Computed values

At the MACE-MPA-0 (machine-learned potential) level, a S substitutional on Se (next to 2 Ti and 1 Zr) in a sheet of HfZrTi2Se8 (1 in 32) shows a substitution energy E_sub of -0.3 eV. At the MACE-MPA-0 (machine-learned potential) level, a Cu substitutional on Pd in MgRh2PdB (P2/m, no. 10) (1 in 6) shows a substitution energy E_sub of 0.6 eV. According to HSE06, Bi substituting for Sb in Pt6CuSb (Fm-3m) (1 in 4) has a substitution energy E_sub of 1.0 eV. At the PBEsol level, a Fe substitutional on Co (site 2 of 4) in Mn3Co7Pt2 (Pm, no. 6) (1 in 14) (remark: doubtful) shows a substitution energy E_sub of -0.2 eV. According to r2SCAN+D3(BJ), a Sn substitutional on As (site 1 of 3) in In2Ga3As3Sb2 (Cm, no. 8) (1 in 9) (remark: doubtful) has a substitution energy E_sub of 1.1 eV. At the HSE06 level, an Al substitutional on In in Ba5InSi2 (Fmmm, no. 69) (1 in 4) shows a substitution energy E_sub of 0.9 eV. According to r2SCAN, a Sc substitutional on W in WAlO4 (C2/m, no. 12) (1 in 6) (remark: doubtful: it includes the strain energy of another functional's geometry) has a substitution energy E_sub of -2.8 eV. According to PBEsol, a Sb substitutional on Hg in HgZn4SeTe4 (R3m, no. 160) (1 in 4) has a substitution energy E_sub of 1.5 eV.